First-principles data

crystal  space group  case  theory  remark  result
AlGaSSe2  No. 8  Cm atomic arrangement with 57% mixed pairs  HSEsol  doubtful: it includes the strain energy of another functional's geometry  energy difference ΔE with respect to the Cc ordered configuration -1.032 meV/atom
Pd2Si2TiZr  No. 115  P-4m2 atomic arrangement with 33% mixed pairs  HSE06  -  calculated band gap 0.00 eV